Calculated properties

Q: What does HSE06 hybrid DFT give for KClF<sub>6</sub> in R-3m, #166 ((11-20) in-plane biaxial strain of +1.6%) (remark: doubtful: two programs disagree under PBEsol)?
A: The mean electron mass is 1.81 electron masses.

Task: estimate the r2SCAN+rVV10 result for SnHfSSe<sub>3</sub> in Pm, #6.
Answer: energy of formation -1.01 eV per atom

Task: estimate the MACE-MPA-0 (machine-learned potential) result for Ti8V in I4/mmm.
Answer: energy of formation 0.09 eV per atom

Task: estimate the MS-B86bl result for Au4Cu3Zn in I4/mmm.
Answer: volume 14.6 Å³ per atom

Task: estimate the DFT (PBEsol) result for GaAl<sub>4</sub>As<sub>5</sub> in I-4m2, #119 (+2% strain along the [110] axis, no transverse cell relaxation).
Answer: calculated smallest direct gap 1.234 eV

Q: What does HSE12s give for AlO<sub>2</sub> in P-1, #2?
A: The calculated band gap is 5.64 eV.

Task: estimate the PBEsol+SOC result for LaMnSbO<sub>6</sub> in P312, #149.
Answer: net moment 0.33 μB per atom

Q: What does vdW-DF2 give for Y<sub>3</sub>PS<sub>2</sub> in C2/m, #12 (C2/m ordering)?
A: The density of states within about 0.4 eV of the Fermi level is 0.381 states/eV per atom.

Q: What does r2SCAN meta-GGA give for In<sub>2</sub>Ga<sub>2</sub>AsSb<sub>3</sub> in R-3m, #166 (-1.5% [0001] uniaxial strain)?
A: The mean transverse strain is 0.591 %.

Q: What does HSE06 hybrid DFT give for PtAgCu<sub>6</sub> in P4/mmm, #123?
A: The calculated band gap is 0.00 eV.

Q: What does MS2 give for CTe<sub>2</sub> in Pa-3, #205 (remark: doubtful: the result may have an error that comes from the set-up or the analysis)?
A: The mean electron mass is 1.99 electron masses.

Task: estimate the HSE06 hybrid DFT result for Pd4NiCuSn2 in Pmmm (+1.5% shear strain between [010] and [001]).
Answer: density of states within about 0.2 eV of the Fermi level 0.300 states/eV per atom, energy relative to the unstrained cell 0.698 meV/atom and shear stress 1.016 GPa

Task: estimate the r2SCAN meta-GGA result for Fe2Pt5Ni3 in C2/m (remark: doubtful: it includes the strain energy of another functional's geometry).
Answer: energy of formation -0.18 eV per atom

Q: What does r2SCAN meta-GGA give for Cr<sub>6</sub>FeCoB<sub>4</sub> in Amm2, #38 ((001) in-plane biaxial strain of -0.8%)?
A: The density of states within about 0.4 eV of the Fermi level is 0.703 states/eV per atom, the energy relative to the unstrained cell is 2.396 meV/atom and the mean in-plane stress, positive in tension is -5.236 GPa.

Task: estimate the DFT-LDA result for Lu<sub>5</sub>Cu<sub>4</sub>Al in P4/mmm, #123 (remark: doubtful: it includes the strain energy of another functional's geometry).
Answer: energy of formation -0.26 eV per atom

Q: What does BEEF-vdW give for HfAgGe2 in P4/nmm?
A: The density of states within about 0.2 eV of the Fermi level is 0.413 states/eV per atom.